RPBE//rev-vdW-DF2 run on CH3C adlayer on the Mo/Si-terminated (110) surface of tetragonal MoSi2, 1.25 nm² cell (remark: not checked against measurements; the surface itself rearranges) finished: mean formation energy per adsorbate (8.8 per nm², against CH4(g) and H2(g)) = 2.95 eV, mean formation energy per adsorbate (9.6 per nm², against CH4(g) and H2(g)) = 3.13 eV, mean formation energy per adsorbate (10.4 per nm², against CH4(g) and H2(g)) = 3.29 eV